Calculated properties

1. MnZnGe₂As₄ (Pmc2₁): r2SCAN maximum atomic magnetic moment μ_max 4.02 Bohr magnetons, magnetic polarization J 0.00 T, magnetic energy difference ΔE = E_other − E_FM (lowest-energy other order) -141.6 meV per magnetic atom